Computed values

| formula | symmetry | method | remark | energy relative to the rutile phase [meV/atom] |
|---|---|---|---|---|
| GeO2 | Fm-3m | r²SCAN | doubtful: it includes the strain energy of another functional's geometry | 774.2 |